compound  symmetry  system  functional  remark  result
an isolated pair of neutral N and Sr atoms  -  lowest electronic state found, relative to the separate atoms  scalar-relativistic LDA  not checked against measurements  potential energy of interaction with the atoms 1.6 Å apart -0.766 eV; potential energy of interaction with the atoms 1.8 Å apart -2.199 eV; potential energy of interaction with the atoms 2 Å apart -2.345 eV
amorphous InGaZnO4  -  O atom (bonded to 1 In, 1 Ga and 1 Zn; 3.55 Å from the defect) at interstitial H (charge -1; as a hydroxyl; nearest metals Ga at 2.4 Å, Ga at 2.4 Å, Zn at 2.6 Å, Zn at 3.1 Å and Zn at 3.1 Å)  HSE06 on r2SCAN geometries  such values missed their lab check; a learned potential made the glass; metals trap two of the electrons, and in HSE06 such forms are almost never as stable as charge +1; includes a lasting rearrangement of the glass; the sign means little, as η is near 1  ¹⁷O NMR quadrupolar coupling parameter C_Q -3.13 MHz
wurtzite GaN  P63mc, No. 186  ruthenium on the gallium site (RuGa), N↑ − N↓ equivalent to 3 μB at q = 0 and 4 μB at q = -1, higher-lying local minimum at q = 0  r²SCAN  a lower electronic state was found; the spin is unsure; the carrier changes its orbital on the way; such barriers missed their lab check, and real ones can be far lower  non-radiative electron-capture barrier by Marcus theory, starting from charge state 0 0.06 eV; ΔE_b for h⁺ capture (Marcus), initial charge state -1 0.76 eV
bare molybdenum(110)  -  reaction MoO2Cl2 → MoO2Cl* + Cl* at a full inhibitor layer of hexamethyldisilazane (bound by SiMe3(NHSiMe3) → SiC3H10N* + SiC3H9*; 1.3 per nm²), lateral cell area 1.54 nm², under 10 Pa of gas  transition-state theory on rev-vdW-DF2//r2SCAN+rVV10  not checked against measurements; an unconfirmed saddle; the inhibitors move aside, over an unknown barrier; with estimated vibrations  common logarithm of the rate coefficient for the reverse process (per second) at 400 °C 10.4; log10 of the reaction probability at 400 °C 0.0
HfO2:Si (antipolar Pbca, 12.5% of cation sites, adjacent cation planes ⊥ polar-phase b filled sequentially)  -  relaxed lattice, Hf28Si4O64 simulation cell  r2SCAN+rVV10  -  effective coordination number of Si 4.5; mean interatomic distance from Si to its bonded neighbors 1.726 Å; effective coordination number of Hf 6.7; mean interatomic distance from Hf to its bonded neighbors 2.127 Å; effective coordination number of O 2.9; mean interatomic distance from O to its bonded neighbors 2.032 Å
decomposition of surface-bound CH3NH to surface-bound CH2NH and hydrogen adatom on Rh(111)  -  -  r2SCAN+rVV10//rev-vdW-DF2  not checked against measurements; the slab's lower magnetic state isn't used  reaction energy with each species adsorbed separately -0.22 eV
amorphous In-Ga-Zn oxide (In:Ga:Zn = 1:1:4)  -  O atom (neighbours Zn at 1.99 Å (which has 4 O), Zn at 2.01 Å (4 O), Zn at 2.11 Å (4 O), In at 2.18 Å (6 O)), defect-free, quenched sample 4, 1 eV broadening, energy scale calibrated to ZnO's measured peak  LAK with a full core hole on r2SCAN geometries  such values missed their lab check; a learned potential made the glass  rising-edge energy at 0.25 Mb in the O K-edge absorption spectrum 531.88 eV; O K-edge absorption centroid position in the 528–548 eV window 538.15 eV; position of the 1st of 3 absorption peaks at the O K edge 534.6 eV; position of the 2nd of 3 oxygen K-edge absorption peaks 537.2 eV; O K-edge photoabsorption peak location (no. 3 of 3) 544.0 eV
SiF3N(CH3)2* → N(CH3)2* + SiF3* on Si-terminated tetragonal MoSi2(112)  -  -  harmonic transition-state theory on optB88-vdW//rev-vdW-DF2  the same calculation in rev-vdW-DF2 missed its lab check on barriers  log10(k_f/s⁻¹) at 200 °C 5.0; log10(k_f/s⁻¹) at 300 °C 6.2; log10(k_f/s⁻¹) at 400 °C 7.0; log10 of the backward rate constant in site⁻¹ s⁻¹ at 300 °C and unit coverages -0.9; log10 of the reaction probability per gas-surface collision at 300 °C -4.6
TaF2* on the N-terminated ε-TaN(10-11) surface  -  -  rev-vdW-DF2  -  net charge of the adsorbed species by Bader analysis 0.38 e; work function shift on adsorption at 1 adsorbate per 1.12 nm² 0.50 eV; highest harmonic wavenumber of the adsorbate 622 cm-1
fcc Cu symmetric tilt Σ5 (210)/[001] GB with Ag solute  -  optimal segregation site, A = 0.86 nm² per solute atom  r²SCAN  -  closest Ag-Cu separation at the solute atom 2.67 Å; net atomic charge of the Ag solute (Bader) -0.11 e; Voronoi volume of the Ag solute 14.2 Å^3
reaction [NbO(OH)3(H2O)2] + H4SiO4 ⇌ [NbO(H3SiO4)(OH)2(H2O)2] + H2O in aqueous solution  -  ligand, in any protonation state: silicate  ωB97M-V/SMD//B3LYP-D4 with no outer waters  not checked against measurements, and ωB97M-V/SMD's mean absolute error on binding constants is 8.1 log units  base-10 logarithm of the equilibrium constant at 25 °C 2.9; Δ_rG⦵(25 °C) -16.6 kJ/mol
O vacancy at the 180° domain wall on (110) in polar orthorhombic (Pca2₁) Hf0.5Zr0.5O2  -  with the tetragonal pattern reversed and the polar layers in register, cations ordered in planes that alternate along c, charge +2, defect at (0.25, 0.75, 0.25) of the non-polar parent's cell, 3-fold O site, one defect per 74 Å² of wall, wall moving with oxygen crossing the cation plane  LDA on r2SCAN+rVV10 geometries  not checked against measurements; depends on the cell's width  total barrier to moving the same area of domain wall with no defect present 0.257 eV
gas-phase dissociation HfI(NMe2)2⁺ → Hf(NMe2)2 + I⁺  -  -  ωB97M-V//ωB97X-D3(BJ)  not checked against measurements; includes a large, rough spin-orbit shift  dissociation energy D_0 7.97 eV
Mn–Pd pair (neutral atoms, isolated)  -  lowest-energy state found, zero impact parameter, as a function of c.m. collision energy  scalar-relativistic LDA  not checked against measurements  apsis of the collision at 1 eV 1.681 Å; apsis of the collision at 3 eV 1.613 Å; apsis of the collision at 10 eV 1.467 Å; apsis of the collision at 30 eV 1.262 Å; apsis of the collision at 100 eV 1.023 Å; apsis of the collision at 300 eV 0.807 Å
diamond cubic Si  Fd-3m  interstitial C next to interstitial H, in its lowest form at each charge  r²SCAN  -  P_min (q = 0), lowest principal value of the elastic dipole tensor P_ij (P > 0 for expansion) -3.8 eV; middle principal value of the elastic dipole tensor P_ij at q = 0 (positive = expands the crystal) 5.4 eV; largest principal value of the elastic dipole tensor in charge state 0 (positive for lattice expansion) 15.4 eV
perovskite SrTiO3 with 1 Ba for Sr in 4 formula units  -  (111) film at -2% biaxial strain, space group Pm  PBEsol  not checked against measurements; for one orientation of the dopants  lowest zone-center optical phonon frequency of the 20-atom cell without LO-TO splitting 41 cm-1; Gamma-point frequency of the top optical branch (20-atom cell, nonanalytic term omitted) 840 cm-1
amorphous Ga-Zn mixed oxide with a molar Ga-to-Zn ratio of 1:1  -  Zn atom (neighbours O at 1.98, 1.99, 2.04 and 2.07 Å; nearest metal Ga at 2.87 Å; 4.38 Å from the defect) at an O vacancy holding one H (charge 0; as H on metal; the missing O was bonded to 2 Ga and 2 Zn; nearest metals Ga at 1.8 Å, Ga at 1.8 Å, Zn at 2.3 Å, Zn at 2.3 Å and Zn at 3.5 Å)  HSE06 on r2SCAN geometries  not checked against measurements; a learned potential made the glass; the isotropic part lacks core polarization; this form is never the stable one in HSE06  isotropic value of the ⁶⁷Zn hyperfine A tensor 15.4 MHz; smallest-magnitude ⁶⁷Zn A-tensor principal component 15.0 MHz; intermediate-magnitude principal value of the ⁶⁷Zn hyperfine tensor 15.5 MHz; ⁶⁷Zn hyperfine coupling A_zz (largest-magnitude principal value) 15.7 MHz
polar o-ZrO2 co-doped on the cation sublattice with Lu (12.5%) and Nb (12.5%)  -  zero stress, single Zr24Lu4Nb4O64 SQS, homogeneous polarization switching via Pbcm, O ions crossing the cation planes  LDA  the same calculation in r2SCAN+rVV10 missed its lab check; real films switch at far lower fields  intrinsic coercive field from the maximum slope of the switching path, forward 14.9 MV/cm; homogeneous-switching coercive field from the path's steepest slope, backward 15.6 MV/cm
gas-phase dissociative electron attachment e⁻ + Sn(SMe)4 → Sn(SMe)3⁻ + SMe  -  -  PBE0-D3(BJ)//ωB97X-D3(BJ)  not checked against measurements  thermochemical threshold at 0 K -0.07 eV
HfO2/SiO2 on Si(110)  -  Si atom (bonded to 1 H at 1.50 Å and 3 Si at 2.37 to 2.38 Å; 5.0 Å from the defect's centre; 0.6 Å into the Si from the Si/SiO2 interface at the channel's lower face) at interstitial H (charge +1; 1.5 Å into the amorphous SiO2 from the SiO2/HfO2 interface nearest the channel's lower face) in a stack  PBEsol ΔSCF on HSE06 geometries  atoms' shifts narrowly missed their lab check; one small model of the interface; the frozen core made Si's shifts 12% too large in test molecules  Si 2p CLS vs. the average BE inside defect-free Si 0.26 eV; Si 2p initial-state shift with respect to the average binding energy in the interior of the silicon without the defect -0.03 eV; final-state relaxation part of the Si 2p chemical shift vs. the average line inside defect-free silicon 0.29 eV
gaseous RhCl2(NH2)  -  name: amidodichlororhodium  CCSD(T)//ωB97X-D3(BJ)  not checked against measurements; a ground state's spin is unsure; spin-contaminated  adiabatic ionization potential 9.13 eV
α-cristobalite SiO2(101) surface with a single-silanol density of 4.9 nm⁻²  -  reaction O-SiH(NMe2)2* + N2O → O-Si(NMe2)2(OH)* + N2 (oxidant's insertion; following O-H* + SiH(NMe2)3 → O-SiH(NMe2)2* + HNMe2; the grafted Si is bonded to one O of the surface), cell cross-section 1.63 nm² parallel to the surface  r2SCAN+rVV10  -  Bader charge on the reacting Si atom in the transition state 3.11 e; Bader charge on the reacting H atom in the transition state -0.41 e; Bader charge on the reacting N atom in the transition state 0.06 e; Bader charge on the reacting O atom in the transition state -0.52 e
amorphous In-Ga-Zn oxide (In:Ga:Zn = 2:2:1)  -  Ga atom (bonded to 4 O at 1.84 to 1.85 Å), defect-free, quenched sample 4  LAK on r2SCAN geometries  such values missed their lab check; a learned potential made the glass  ⁷¹Ga NMR quadrupolar coupling parameter C_Q -12.8 MHz
the gas-phase dissociative electron attachment e⁻ + Nb(NMe2)4 → Nb(NMe2)3 + NMe2⁻  -  -  B2GP-PLYP-D3(BJ)//ωB97X-D3(BJ)  not checked against measurements  thermochemical threshold at 0 K 3.24 eV